Crystal & Space group & Theory & Remark & Highest-frequency Γ mode without LO–TO splitting [cm^-1] \\
\hline
Ir₉Pt & P6̄m2 & GFN1-xTB (tight binding) & without LO-TO splitting & 118 \\